Computed values

intermetallic Nd2IrCu (P21/m, #11) was studied in r²SCAN, where its density equals 9.71 g/cm³, its energy above competing phases equals -13 meV/atom and its states at Fermi level equals 0.67 per eV per atom.
intermetallic Li3Tl (Fm-3m, #225) was studied in r²SCAN, where its magnetic moment equals 0.00 μB/atom.
Within the study of a defect (r²SCAN, against HSE06's band edges), the point defect Al_i in bismuth scandium oxide Bi3ScO6 (R-3, #148) is found to have a defect's formation energy in mid-gap, under the growth that favours it of 2.02 eV and an interstitial's formation energy in mid-gap, from its element of -3.15 eV.
A dilute Pt solute in magnesium hafnium nitride MgHf5N6 (C2/m, #12) was studied in r²SCAN, where its heat of solution of Pt equals 2.83 eV, its heat of solution of Pt at saturation equals 3.67 eV and its change of volume by one atom of Pt equals 7.9 Å³.
Within RPBE, the (0001) facet of neodymium selenide Nd5Se4 (R-3m, #166) (slab: large) is found to have an adsorption energy of S by RPBE of -3.62 eV.
Within HSE06, the lanthanum aluminum selenide La3AlSe6 (Cmc21, #36) is found to have a calculated least direct gap of 2.61 eV and a calculated band gap with spin-orbit coupling of 2.59 eV.
Within HSE06, TbFeO3 (Pnma) (remark: 4f levels left out) is found to have a calculated band gap of 3.63 eV.
The (151) facet of intermetallic CaGd2Ni2Sn7 (Cmmm, #65) was studied in RPBE (remark: on (151), next to Gd and Ni), where its energy of H2's fragments side by side in RPBE equals 0.24 eV.
intermetallic Ca4PdCu3 (Pm, #6) was studied in r²SCAN, where its bulk modulus equals 43 GPa.
the cobalt osmium oxide Co3OsO8 (Immm, #71) was studied in r²SCAN, where its elongation of the equilibrium shape equals 1.17, its flatness of the equilibrium shape equals 1.28, its share of the equilibrium shape on its main form of face equals 34 %, its mean surface energy of the equilibrium shape equals 1.317 J/m² and its formation energy of a 5 nm particle equals -1.108 eV per atom.
The (012) surface of Fe2Al13 (P-1) was studied in r²SCAN, where its surface energy equals 1.13 J/m2.
Within r²SCAN+rVV10, barium pernitride (BaN2) (C2/c, #15) is found to have a formation energy of -0.76 eV/atom. When it is measured, the formation enthalpy is -41 kcal/mol, or -0.593 eV/atom (298 K).
Mg2CdS3 (Fdd2) was studied in r²SCANh, where its magnetic moment equals 0.00 μB/atom.
Sb3Te4 (R-3m, #166) was studied in r²SCAN+rVV10, where its volume equals 32.0 Å³/atom.
In2Ba3O5Cl2 (I4/mmm, #139) was studied in r²SCAN+rVV10, where its density equals 5.88 g/cm³, its energy above competing phases equals -8 meV/atom and its cohesive energy equals 4.98 eV/atom.
Within r²SCAN, the (100) facet of intermetallic Mg3Cu3Ga8 (Immm, #71) is found to have a surface energy of 0.92 J/m2.
Within r²SCAN, the barium hafnium oxide Ba6HfO8 (Fm-3m, #225) is found to have a magnetic moment of 0.00 μB/atom.
Sn4(CO3)I6·H2O (P21/m) was studied in HSE06, where its calculated band gap equals 2.69 eV.
SrHgCd2 (Cmcm) was studied in r²SCAN, where its bulk modulus equals 44 GPa.
Within DD-RSH-CAM with spin-orbit coupling, the silver tin chloride Ag2SnCl6 (R-3, #148) is found to have a calculated band gap of 4.88 eV.
Within r²SCAN, the (221) surface of Hf8C3N2 (C2/m) (remark: on (221), next to Hf) is found to have an energy of H2O's fragments side by side in r2SCAN of -2.90 eV.
the yttrium aluminum oxide Y6Al3O (Cmc21, #36) was studied in r²SCAN+rVV10, where its volume equals 25.4 Å³/atom.
The point defect Mg_i in Ge3Si (P-4m2, #115) was studied in the study of a defect (r²SCAN, against HSE06's band edges), where its defect's formation energy in mid-gap, under the growth that favours it equals 2.55 eV and its interstitial's formation energy in mid-gap, from its element equals 2.03 eV.
The (112) surface of BaAg5In (I-4m2) was studied in r²SCAN, where its surface energy equals 0.68 J/m2.
The (102) facet of lithium neodymium sulfide LiNdS2 (P21/c, #14) was studied in r²SCAN+rVV10, where its surface energy equals 0.71 J/m2.
Sc2O3 (R-3c) was studied in r²SCAN, of the electrons alone, at long wavelengths, where its refractive index equals 2.095 and its birefringence equals 0.073. Measurements on Sc2O3 (cubic, Ia-3) find a refractive index of 1.9943 (at 589 nm).
Within the study of adsorption in HSE06 (starting from r²SCAN's structures), the (001) facet of Zr5BN4 (I4/m, #87) is found to have an adsorption energy of H by HSE06 of -0.31 eV.
Within r²SCAN, the (20-3) surface of La3NiGa (C2/m) (remark: on (20−3), C next to La, H to La and Ni) is found to have a barrier to splitting adsorbed CH4 in r2SCAN of 0.82 eV, a barrier to splitting gaseous CH4 in r2SCAN of 0.658 eV, an energy of CH4's fragments side by side in r2SCAN of -0.42 eV and a transition-state energy for splitting CH4 in r2SCAN of 0.66 eV.
Within HSE06, yttrium(III) selenide (Y2Se3) (Ia-3, #206) is found to have a calculated band gap of 2.66 eV.
BaZnS2 (Pnma) was studied in r²SCAN+rVV10, where its formation energy equals -1.70 eV/atom.
Within r²SCAN, ZnCu2SiTe4 (I-4, #82) is found to have an electronic permittivity by r2SCAN of 10.97.
Within r²SCAN, Al2Ag2Se3S (C2, #5) is found to have a calculated least direct gap of 1.96 eV.